First-principles data

## Mn1 P1 Pd1 (P-62m)
DFT-PBEsol results
remark: not the ground state
transverse sound velocity vt of the polycrystalline aggregate: 2.228 km s⁻¹
Debye temperature from elastic wave velocities: 315.4 K